Simulation summary

Formula  Space group  Case  Functional  Remark  Result  measured
Ti6BC3  Amm2, No. 38  -  DFT-PBEsol  -  formation energy -0.60 eV per atom  -
arsenopyrite FeAsS  -  -  DFT-PBEsol  -  calculated band gap 0.82 eV  band gap = 0.78 eV
Fe2Si3  P-4c2, No. 116  -  DFT-PBEsol  doubtful: the gap is so narrow that the bands may be inverted  hole mass (harmonic mean over directions) 0.553 m_e  -
Sr2HfSnO6  C2/m, No. 12  -  vdW-DF-cx  -  volume 13.6 Å³ per atom  -
Ge5C3  P-43m, No. 215  -  DFT-PBEsol  -  volume 14.4 Å³ per atom  -
Ta2WMo3C6  Cm, No. 8  -  PET-OMat-S (machine-learned potential)  without LO-TO splitting  highest zone-center phonon 679 cm⁻¹  -
HfPtSi  F-43m, No. 216  same cell size and shape as TiPtSi  DFT-PBEsol  without LO-TO splitting  highest zone-center phonon 317 cm⁻¹  -
Pb6ZnSe7  R-3m, No. 166  +3.6% [0001] uniaxial strain, lateral dimensions fixed  DFT-PBEsol  -  mean distance to the nearest neighbour 3.008 Å; shortest distance from Zn to its first shell of neighbours 2.790 Å; longest distance from Zn to its first shell of neighbours 2.790 Å  -